| Compound | Symmetry | Case | Method | Result |
|---|---|---|---|---|
| ordered Zr0.25Ti0.75O2 | C2/m | at p = 6 GPa | r2SCANh | calculated E_g 3.26 eV |
| ordered CuScS1.5Se0.5 | C2 | - | PBE0 | calculated min. direct gap 3.085 eV |
| LaYAl2O6 | P-3m1 | - | TPSS | calculated E_g 3.62 eV |
| niobium nitride (NbN) | P63/mmc | at the lattice parameters of HfN | DFT (r2SCAN) | avg. NN distance r_NN 2.259 Å; ⟨d_NN⟩ (Nb site, 6-fold coordination) 2.259 Å |